Task: estimate the DFT (r2SCAN) result for P substituting for In (PIn) in c-In2O3 (charge +2, C2 symmetry, atom: the defect's P, with 4 O as neighbours).
Answer: Einstein wavenumber ν̃_E in the stiffest direction with the remaining atoms held fixed 724 cm^-1, single-atom vibrational frequency along the axis of intermediate stiffness with all other atoms frozen 649 cm^-1 and lowest principal Einstein frequency of the atom with the rest of the lattice held fixed 626 cm^-1

Task: estimate the r2SCAN on r2SCAN+rVV10 geometries result for an N atom (bonded to O, and to Si and Ni of the surface) of intact adsorbed NO on clean NiSi(010) slab (Miller indices referred to the Pnma cell with b shortest) (coverage 0.89 × 10¹⁴ cm⁻²) (remark: the thin slab distorts; the surface is metastable, as it has a lower form; at best metastable, as a reacted form is lower).
Answer: Q_Bader of N (ground state) -0.93 e, Bader charge of N with the core hole (hole charge included) -0.88 e and change in adsorbate Bader electron population from the ground state to the core-hole state (overestimates electron transfer) 0.77

Task: estimate the RPBE//r2SCAN+rVV10 result for the reaction GeH4(g) + Cl* → GeH3* + HCl(g) (exchange with a surface group; the two bonds swap partners) at a surface Ge atom on Ge(110) surface with Cl termination (1.36 nm² simulation cell) (remark: not checked against measurements; includes the strain of a crowded layer).
Answer: ΔE‡ (from the adsorbed state) 3.06 eV and TS energy vs. separated reactants 3.12 eV

Task: estimate the RPBE-D3//r2SCAN+rVV10 result for HCOOH adsorbed on Si(100)-(2×1), with one NH2 and one H on each dimer, and every NH2 on the same side of the row (coverage 0.85 per nm², reacted: 1 of its O on 1 Si, its C on 1 Si, inserted into a surface bond, and in the surface 1 Si-Si bond opened) (remark: not checked against measurements; other products may be lower).
Answer: reactive chemisorption energy, gas-phase reference (negative = exothermic) -0.54 eV

Task: estimate the DFT (PBEsol) result for the asymmetric tilt boundary between (-2 2 7) and (-5 5 3) planes of two fcc Cu grains rotated by 45.0° about [110] (remark: not checked against measurements; a lower structure may exist; may depend on the cell's size).
Answer: γGB 0.8 J/m^2

Task: estimate the ωB97M(2) with measured sublimation enthalpies result for the reaction Ru(CH3)Cp(CO)2(g) + CH3OH(g) → Ru(s) + CpH(g) + HCHO(g) + 2 CO(g) + CH4(g) (remark: the same calculation in ωB97M-V missed its lab check).
Answer: enthalpy of reaction at 298 K 1.74 eV

Q: What does r2SCAN+rVV10 give for an isolated Pd adatom on W(110)?
A: The nearest-neighbor W distance at the lowest-energy site is 2.55 angstrom, the adsorption height at the most stable site, measured from the clean surface's topmost atom is 1.96 angstrom, the Bader charge at the most stable site is -0.53 e and the absolute Hirshfeld spin moment of the adatom at its most stable site is 0.00 μ_B.

Q: What does LC-ωPBE-D3(BJ)/SMD//B3LYP-D4 give for F⁻-induced Si–N bond scission in Si(NHSiH3)2F-NHSiH3 (a cluster representing silicon nitride) in water (with 3 extra explicit water molecules and 1 M etchant, via an associative route) (remark: this method missed its lab check; the change with temperature is unreliable; ωB97M-V's Si-N barriers are far below those from measured etch rates)?
A: The common logarithm of the transition-state theory (TST) rate per bond per second in 1 molar etchant at 80 °C is -2.1.

Q: What does ωB97X-D3(BJ) give for the gas-phase insertion WH2Cp2 + SiH2 → WH(SiH3)Cp2?
A: The Hirshfeld charge at the W center of the product is 0.15 e and the Hirshfeld charge at the Si center of the product is 0.09 e.

Q: What does DFT (r2SCAN) give for an O atom (bonded to 1 In, 1 Ga and 1 Zn; to 1 In, 1 Ga and 2 Zn without the defect; 3.28 Å from the defect) at an O vacancy (charge +2; the missing O was bonded to 1 In, 1 Ga and 2 Zn; nearest metals Ga at 2.0 Å, Zn at 2.1 Å, Zn at 2.2 Å, In at 2.4 Å and Ga at 3.5 Å) in amorphous InGaZnO4 (remark: such values missed their lab check; a learned potential made the glass)?
A: The ¹⁷O QCC (C_Q) is 4.20 MHz and the electric-field-gradient (EFG) asymmetry η is 0.88.

Q: What does hybrid DFT (HSE06) give for an O vacancy near the interface of GeO2 on Ge(001) (2.5 Å into the amorphous GeO2 from interface 2, at a site bonded to 2 Ge) (remark: one site in one model; one charge is only metastable; this method missed its lab check; includes rebonding)?
A: The ε_vert(-1→0) − EV(Ge) is 0.18 eV, the lattice relaxation energy following the vertical -1 → 0 transition is 1.01 eV and the 1D configuration coordinate offset ΔQ, charge states 0/-1 is 8.0 amu^½ Å.

Task: estimate the PBE0-D3(BJ)/SMD//B3LYP-D4 with no outer waters result for the aqueous equilibrium [SiO2(OH)2]²⁻ + C3H6O3 ⇌ [SiO(C3H4O3)(OH)2]²⁻ + H2O (ligand, in any protonation state: L-lactate) (remark: not checked against measurements, and ωB97M-V/SMD's mean absolute error on binding constants is 8.1 log units).
Answer: log10(Keq) at T = 25 °C 14.8